Simulation summary

We ran DFT (r2SCAN) on Hf2Zr6ON [Fm-3m] and found that its density of states within about 0.4 eV of the Fermi energy is 0.763 states/eV per atom, its VRH shear modulus G is 75.61 GPa, its Young's modulus E in the Hill approximation is 191.7 GPa, its energy of mixing ΔE_mix (reference states: HfZr3O and HfZr3N, both in space group Pm-3m) is -10.97 meV per atom, its Poisson's ratio (Hill) is 0.268 and its longitudinal sound velocity v_l (polycrystalline) is 5.365 km s⁻¹.

We ran HSE12s on O_N (next to 2 Ti and 4 Zr) in monoclinic ordered Zr0.75Ti0.25N [C2/m] (12.5% O-doped) and found that its density of states within about 0.4 eV of the Fermi energy is 0.288 states/eV per atom.

When neutral V_Ca in rhombohedral CaRuGa2 [R-3m] (32 atoms per supercell) is calculated with DFT (r2SCAN), the density of states within about 0.4 eV of the Fermi energy is 0.499 states/eV per atom.

When Li_Cu (site 1 of 2) in tetragonal AuCu3 [I4/mmm] (substituted fraction x = 1/24) is calculated with DFT (r2SCAN), the density of states within about 0.4 eV of the Fermi energy is 0.284 states/eV per atom.

We ran PBEsol+SOC on Zn_Al (site 1 of 4) in tetragonal Co3Cu4Al7 [P4/mmm] (14.3% Zn-doped) and found that its density of states within about 0.4 eV of the Fermi energy is 0.373 states/eV per atom, its total spin magnetic moment of the cell is 0.455 μB, its maximum atom-resolved spin moment is 0.478 μB and its maximum absolute local orbital moment is 0.021 μB.

We ran DFT (r2SCAN) on Sn substituting for Ti (next to 4 C and 2 N) in HfTi3C2N2 [P4/mmm] (1 in 12) and found that its density of states within about 0.4 eV of the Fermi energy is 0.287 states/eV per atom.

When monoclinic Mg3IrZn8 [Cm] is calculated with r2SCAN+SOC, the density of states within about 0.4 eV of the Fermi energy is 0.213 states/eV per atom.

When neutral W_Ta in tetragonal TaWGeSi3 [P4mm] (24 atoms per supercell) is calculated with DFT-PBEsol, the density of states within about 0.4 eV of the Fermi energy is 0.241 states/eV per atom.

When S substituting for O (next to 2 Mg and 2 V) in MgV2O4 [Imma] (1 in 16) is calculated with DFT (r2SCAN), the density of states within about 0.4 eV of the Fermi energy is 0.233 states/eV per atom, the spin polarization near E_F is 99.99 %, the total spin magnetic moment of the cell is 16 μB and the maximum atom-resolved spin moment is 1.788 μB.

We ran MGGAC on Sr substituting for La in LaYRu2Si2 [P4mm] (12.5% Sr) and found that its density of states within about 0.4 eV of the Fermi energy is 0.588 states/eV per atom.

When neutral B_i in monoclinic Rh4Sn3Sb [Pm] (32 atoms per supercell) is calculated with N12, the density of states within about 0.4 eV of the Fermi energy is 0.363 states/eV per atom.

We ran hybrid DFT (HSE06) on a neutral H interstitial in YPd7 [Fm-3m] (32-atom cell) (remark: doubtful) and found that its density of states within about 0.4 eV of the Fermi energy is 0.695 states/eV per atom.

We ran BEEF-vdW on Ag_Pd (5-fold site) in orthorhombic La2Pd3ZnSn4 [C222] (substituted fraction x = 1/9) and found that its density of states within about 0.4 eV of the Fermi energy is 0.484 states/eV per atom.

When Ni_Rh in hexagonal BaRh3B2 [P6/mmm] (substituted fraction x = 1/18) is calculated with DFT (r2SCAN), the density of states within about 0.4 eV of the Fermi energy is 0.325 states/eV per atom.

When AuCuIn [I4mm] is calculated with rMS-RPBEl, the density of states within about 0.4 eV of the Fermi energy is 0.310 states/eV per atom.

We ran HSE12 on neutral V_Pd (6-fold site) in rhombohedral CaPdNi2 [R-3m] (36 atoms per supercell) and found that its density of states within about 0.4 eV of the Fermi energy is 0.243 states/eV per atom, its spin polarization near E_F is -16.61 %, its total spin magnetic moment of the cell is 12.39 μB and its maximum atom-resolved spin moment is 0.901 μB.